Calculated properties

low-density non-crystalline InGaZnO$_{4}$ (mass density 5.53 g/cm³), O atom (neighbours Zn at 1.91 Å (which has 5 O), Zn at 1.95 Å (5 O), In at 2.19 Å (6 O), In at 2.49 Å (5 O)), undefected host, quenched structure no. 7, broadening width 1 eV, energies corrected to reproduce the experimental peak in ZnO; r²SCAN with a full core hole (remark: such values missed their lab check; a learned potential made the glass); O K-edge XANES peak energy (peak 5 of 5): 544.8 eV